r2SCAN predicts that lithium niobium oxide (Li₄NbO₅) (No. 1) has a magnetization M of 0.0 μB/atom.

r2SCAN predicts that Ba2MnAlN3 (Cmce) has a magnetization M of 0.0 μB/atom.

r²SCAN+rVV10 gives Tl2Hg3PoTe3 (P-1) a magnetization M of 0.0 μB/atom.

r2SCAN gives FeScGaAlN4 (P-3m1) a magnetization M of 0.0 μB/atom.